Computed values

| Crystal | Space group | Case | Functional | Result |
|---|---|---|---|---|
| RbMg4P2As | P4/mmm | +3.6% uniaxial strain along [100] | PBEsol+D3(BJ) | calculated band gap 0.95 eV |
| Sc2Te2Se | Cc | +4.5% shear strain between [010] and [001] | HSE06 hybrid DFT | mean distance to the nearest neighbour 2.771 Å; shortest distance from Sc to its first shell of neighbours 2.683 Å; longest distance from Sc to its first shell of neighbours 3.110 Å |